DFT results

PET-MAD-S 1.6 (machine-learned potential) run on ClN2PTa2 (#7), -2% isotropic strain within the (010) plane finished: energy relative to the unstrained cell = 10.67 meV/atom, mean in-plane stress, positive in tension = -6.235 GPa
PET-OMat-S (machine-learned potential) run on F4MnNi (#65), -2% isotropic strain within the (001) plane finished: energy relative to the unstrained cell = 4.613 meV/atom, mean in-plane stress, positive in tension = -2.968 GPa